Computed values

With r²SCAN ΔSCF on r²SCAN+rVV10 geometries, we obtain for a Ru atom (in C8H8O2Ru; bonded to 4 C, and to O and 3 Mo of the surface) of reacted tricarbonyl(1,3-cyclohexadiene)ruthenium (split into C8H8O2Ru (on Mo and O) and CO (on Mo)) on O-covered Mo(110) (0.50 ML, threefold sites, 2×1) (surface coverage 0.89 nm⁻²) (remark: not checked against measurements; other products may be lower; less sure for a transition metal in a compound) a core-level Ru 3d5/2 binding-energy shift (relative to Ru bonded to 7 C in gaseous Ru(chd)(CO)3, after adding the adsorbate-free surface's work function) of -2.06 eV, an initial-state part of the Ru 3d5/2 shift (relative to Ru bonded to 7 C in gaseous Ru(chd)(CO)3, after adding the adsorbate-free surface's work function) of 0.26 eV and a final-state (screening) part of the Ru 3d5/2 shift (relative to Ru bonded to 7 C in gaseous Ru(chd)(CO)3, after adding the adsorbate-free surface's work function) of -2.32 eV.
With rev-vdW-DF2//r²SCAN+rVV10, we obtain for the etch step (*Ge)(*GeH)(*Si)SiF + HF(g) → (*GeH)(*Si)SiF2 + *GeH (HF breaking the Si-Ge back bond) on hydrogen-passivated Si0.5Ge0.5(100)-2×1 surface with a single H bonded to every dimer atom (target Si bound before the step to F at 1.61 Å, another Si at 2.36 Å and two Ge neighbours at 2.39 and 2.46 Å, 2.39 Å bond severed, in-plane cell area 1.22 nm²) (remark: not checked against measurements; one random arrangement of the alloy) an adsorption energy ΔE_ads of the unreacted species (more negative = more strongly bound) of -0.35 eV and a reaction energy from separated reactants to product of -0.54 eV.
With HSE06 ΔSCF, we obtain for an O atom (bonded to 3 Al at 1.77 to 2.09 Å; 0.4 Å into the amorphous Al2O3 from the interface) in a stack of a-Al2O3/a-In3GaZn2O8 stack (remark: atoms' shifts narrowly missed their lab check; one small model of the interface; includes this model's interface dipole) an O 1s XPS peak shift towards higher binding energy from the average position inside the amorphous In3GaZn2O8 of 0.90 eV.
With one-shot HSE06 on r²SCAN+rVV10 orbitals and geometries, we obtain for a free-standing (100) slab of polar orthorhombic (Pca21) ZrO2 with 4 cation layers (polar c axis, coverage of 2 H2O per 26 Å² on each face) (remark: not checked against measurements; sensitive to the arrangement of H) an ionisation potential shift relative to the clean slab (measured from the bulk valence band maximum, averaged over the two faces) of -1.60 eV.